First-principles data

We ran optB88-vdW//r2SCAN+rVV10 on HfCl4 adsorbed on a full inhibitor layer of 1,3-dimethylimidazol-2-ylidene (bound by IMe → C5H7N2* + ½ H2; 3.4 per nm²) on W(110) (clean surface) (1.48 nm² surface unit cell) (remark: not checked against measurements) and found that its molecular adsorption energy (negative if bound) is -0.72 eV.
We ran r2SCAN+rVV10//rev-vdW-DF2 on the loss of one H atom from adsorbed COH to the Co/Si-terminated CoSi$_2$(110) surface, leaving CO* and H* (remark: the same calculation in rev-vdW-DF2 missed its lab check) and found that its activation barrier from the adsorbed reactant is 0.68 eV.
When Cl on O's site next to a vacancy of O in alpha-Al2O3 [R-3c] (in its lowest form at each charge) is calculated with DD-r2SCAN (remark: not checked against measurements), the transition level above valence band (+1/0) is 7.89 eV, the pressure coefficient of the transition level's height above the valence band (+1/0) is 22 meV/GPa and the pressure coefficient of the transition level's depth below the conduction band (+1/0) is 29 meV/GPa.
When cobalt cluster containing 4 atoms, supported on copper(100) (no chemical reaction with the support) is calculated with RPBE (remark: the same calculation in r2SCAN+rVV10 missed its lab check), the energy of the heaped or upright form less the flat-lying form is 0.81 eV.
When Ge_Zn with added H near the a-Al$_2$O$_3$/a-InGaZn$_4$O$_7$ interface (distance from interface 1 into the amorphous InGaZn$_4$O$_7$: 2.3 Å) is calculated with HISS (remark: one site in one model; its depth differs with its charge; not checked against measurements), the passivation reaction energy (negative if exothermic) exchanging atoms with H2 molecules (Fermi level at mid-gap of amorphous InGaZn4O7) is -0.74 eV.
We ran r2SCAN+rVV10 on one Ar atom in amorphous Nb2O5 (at one cell's bottleneck, in a ring of 7 Nb and 7 O atoms, centred 1.86 Å from the nearest atom of the undisturbed glass, closest contact Ar to O 2.46 Å, at the transition state) (remark: a learned potential made the glass; bonds of the glass change) and found that its harmonic wavenumber of the guest with the glass held still (highest mode) is 290 cm-1 and its harmonic wavenumber of the guest with the glass held still (2nd highest mode) is 190 cm-1.
When an O atom (neighbours Ga at 1.82 Å (which has 4 O), In at 2.06 Å (4 O), In at 2.24 Å (5 O); 3.21 Å from the defect) at an O vacancy (charge +2; the missing O was bonded to 2 Ga and 1 Zn; nearest metals Zn at 2.1 Å, Ga at 2.7 Å, Ga at 2.9 Å, Ga at 3.3 Å and Ga at 3.3 Å) in amorphous mixed oxide of indium, gallium and zinc in the atomic proportions 1:2:1 is calculated with r2SCAN ΔSCF (remark: not checked against measurements; a learned potential made the glass; includes a lasting rearrangement of the glass; without the cell's charged background, about 0.2 eV higher per unit of positive charge), the core-level O 1s binding-energy shift (relative to its element's mean in the defect-free film) is -0.43 eV.
We ran HSE06 on r2SCAN geometries on the recoil ejection of Al from the surface of pristine (10$\bar{1}$0) facet of AlN (0.93 nm² slab at 0 K, Al launched along the outward normal from 0.21 Å below the top atom, 3 bonds to substrate N) (remark: not checked against measurements) and found that its frozen-atom removal energy (to take neutral Al far away with every atom frozen) is 11.79 eV.
We ran HSE06 on Cr$_\text{Si}$ in alpha-quartz silica (charge -1, spin 3/2, about C2 symmetry, nucleus: Si with 4 O at 1.58 to 1.63 Å, 3.16 Å from the atom with the most spin, mean of 2 alike) and found that its net spin on the atom (in its Voronoi cell) is 0.007 electrons, its net s spin on the atom (in its PAW sphere) is 0.002 electrons, its net p spin on the atom (in its PAW sphere) is 0.003 electrons and its net d spin on the atom (in its PAW sphere) is 0.002 electrons.
We ran r²SCAN on an In atom (bonded to 4 O and 1 H; to 5 O without the defect; 2.15 Å from the defect) at an O vacancy holding one H (charge +1; as H on metal; the missing O was bonded to 2 In, 1 Ga and 1 Zn; nearest metals In at 2.1 Å, Zn at 2.2 Å, In at 2.2 Å, Ga at 2.4 Å and In at 3.6 Å) in amorphous In-Ga-Zn oxide (In:Ga:Zn = 10:1:1) (remark: such values missed their lab check, which had only other elements; a learned potential made the glass) and found that its quadrupole coupling C_Q of ¹¹⁵In is 283 MHz and its field-gradient asymmetry η is 0.21.
We ran r²SCAN on cation-deficient wurtzite ZnO with 6.25% of cation sites vacant to compensate Al on 12.5% of cation sites (fully relaxed, single Zn$_{39}$Al$_6$O$_{48}$ SQS) (remark: not checked against measurements) and found that its longitudinal sound speed along c at open circuit is 6.30 km/s.
We ran PBE0-D3(BJ)//ωB97X-D3(BJ) on the gas-phase dissociative electron attachment e⁻ + GeMeI3 → GeI3 + CH3⁻ (remark: not checked against measurements) and found that its thermochemical threshold energy at 0 K is 2.94 eV.
We ran r²SCAN on a Ga atom (neighbours O at 1.86, 1.90, 1.92, 2.03 and 2.05 Å; nearest metal Zn at 2.70 Å; 3.94 Å from the defect) at interstitial H (charge +1; as a hydroxyl; nearest metals Zn at 2.5 Å, In at 2.7 Å, In at 2.7 Å, In at 2.7 Å and Zn at 2.9 Å) in amorphous In-Ga-Zn oxide (In:Ga:Zn = 2:1:3) (remark: such values missed their lab check; a learned potential made the glass; includes a lasting rearrangement of the glass) and found that its quadrupole coupling C_Q of ⁷¹Ga is -26.1 MHz and its field-gradient asymmetry η is 0.45.
We ran r2SCAN+rVV10 on cation-codoped polar orthorhombic Hf$_{0.5}$Zr$_{0.5}$O$_2$ containing Ga (6.25% of cation sites) and Ta (6.25% of cation sites) (fully relaxed, single Hf$_{14}$Zr$_{14}$Ga$_2$Ta$_2$O$_{64}$ SQS) and found that its density is 8.288 g/cm³ and its effective polar phonon frequency is 303 cm-1.
We ran r2SCAN molecular dynamics on the recoil ejection of SiH3 from the surface of Si(111), with one H on each top Si atom, then modified (added H: 5.2 per nm²) (T = 0 K, supercell area 1.15 nm², outward normal recoil of the whole SiH$_3$ species, with its Si atom 0.55 Å deeper than the topmost atom and 1 Si–Si bond to the surface) (remark: this method missed its lab check on differences between elements' cohesive energies; the threshold for a recoil of one of its atoms alone could be quite different) and found that its threshold recoil energy is 3.79 eV and its ratio of the threshold recoil energy to the frozen-atom removal energy is 1.30.
We ran rev-vdW-DF2 on atomic Co adsorbed on Co/Si-terminated CoSi(100) precovered with 12.8 Si per nm² (1.56 nm² cell) (remark: the surface itself rearranges; the layer rearranges into a higher form than its reference, and a lower one may exist) and found that its shortest bond from adsorbate Co to surface Si is 2.22 Å.